Computed values

Task: estimate the PET-MAD-S 1.6 (machine-learned potential) result for zinc at the silicon position (ZnSi) (site 2 of 2) in tetragonal TiRu₅Si₄ (P4/mmm, tetragonal) (site fraction 1/16).
Answer: substitution energy E_sub 0.45 eV

Task: estimate the r2SCAN+D3(BJ)-ATM result for cadmium at the bismuth position (CdBi) in trigonal Ca₂Bi₂Se₅ (P3̄m1, trigonal) (site fraction 1/8).
Answer: substitution energy E_sub 0.61 eV

Task: estimate the DFT-LDA result for tantalum at the calcium position (TaCa) (11-fold site) in monoclinic Ca₂AuGe₂ (C2/m, monoclinic) (site fraction 1/12) (remark: doubtful: it includes the strain energy of another functional's geometry).
Answer: substitution energy E_sub 3.11 eV

Task: estimate the mBEEF result for bismuth at the tin position (BiSn) (site 1 of 3) in orthorhombic PdSn₅ (Fmmm, orthorhombic) (site fraction 1/20) (remark: doubtful: it includes the strain energy of another functional's geometry).
Answer: substitution energy E_sub -0.02 eV

Q: What does mBEEF give for cobalt at the tungsten position (CoW) in monoclinic BaWO₄ (barium tungsten oxide) (C2/c, monoclinic) (site fraction 1/4) (remark: doubtful: it includes the strain energy of another functional's geometry)?
A: The substitution energy E_sub is 8.66 eV.

Task: estimate the SCAN result for bromine at the fluorine position (BrF) (site 1 of 2) in tetragonal AgTaF₆ (silver hexafluorotantalate) (P4₂/mcm, tetragonal) (site fraction 1/24) (remark: doubtful: it includes the strain energy of another functional's geometry).
Answer: substitution energy E_sub 2.75 eV

Task: estimate the r2SCAN+D4 result for bromine at the selenium position (BrSe) in tetragonal MgAl₂Se₄ (I4̄2m, tetragonal) (site fraction 1/20) (remark: doubtful: it includes the strain energy of another functional's geometry).
Answer: substitution energy E_sub 1.72 eV

Task: estimate the HSE result for lead at the copper position (PbCu) in cubic Pt₇Cu (Fm3̄m, cubic) (site fraction 1/4) (remark: doubtful).
Answer: substitution energy E_sub 0.08 eV

Task: estimate the MACE-MPA-0+D3(BJ) (machine-learned potential) result for vanadium at the zinc position in chalcopyrite zinc tin diarsenide (I4̄2d, tetragonal) (site fraction 1/8).
Answer: substitution energy E_sub 1.38 eV

Task: estimate the r²SCAN result for tin at the tantalum position (SnTa) in orthorhombic TaNb₂Ge₆ (C222, orthorhombic) (site fraction 1/4).
Answer: substitution energy E_sub 4.23 eV

Task: estimate the MACE-MPA-0+D3(BJ) (machine-learned potential) result for Re substituting for Cu in stannite Cu2ZnGeSe4 (I-42m) (1 in 8).
Answer: substitution energy E_sub 3.19 eV

Task: estimate the mBEEF result for bromine at the tellurium position (BrTe) (next to 3 Al) in trigonal ordered Ga₀.₇₅Al₀.₂₅Te₀.₂₅Se₀.₇₅ (P3m1, trigonal) (site fraction 1/6) (remark: doubtful: it includes the strain energy of another functional's geometry).
Answer: substitution energy E_sub 0.99 eV

Task: estimate the r²SCAN result for Mg substituting for Sn in Pd5SnGe (P4/mmm) (1 in 4).
Answer: substitution energy E_sub -0.18 eV

Task: estimate the GGA-PBEsol result for germanium at the indium position (GeIn) in tetragonal InBi (indium monobismuthide) (P4/nmm, tetragonal) (site fraction 1/16).
Answer: substitution energy E_sub 0.42 eV

Task: estimate the HSE result for silicon at the aluminum position (SiAl) in tetragonal Rh₃CuAl₂ (P4/mmm, tetragonal) (site fraction 1/8).
Answer: substitution energy E_sub 0.05 eV

Q: What does r²SCAN give for boron at the carbon position (BC) in hexagonal Ti₃PtC₂ (P6₃/mmc, hexagonal) (site fraction 1/16)?
A: The substitution energy E_sub is 1.34 eV.